Computed values

1. La5Sn2Te2 [Cmce]: r²SCAN+rVV10 enthalpy of formation -1.29 eV/atom
2. BaScAs [P4/nmm]: r²SCAN+rVV10 ε1 at 633 nm 5.2, Im(ε) at 633 nm 4.5
3. CaUNbO6 [P-31c]: r²SCAN+U local magnetic moment on U 0.90 Bohr magnetons
4. NaAcO2 [I41/amd]: r²SCAN enthalpy of formation -2.80 eV/atom